DFT results

r2SCAN run on ScTiSnN (scandium titanium tin nitride) (#186), (10-10) facet, slab thickness = 13.7 Å finished: calculated band gap = 0.0 eV
HSE06 run on Sc4AgZn2Al intermetallic (#166), (10-10) facet, slab thickness = 6.8 Å finished: calculated band gap = 0.0 eV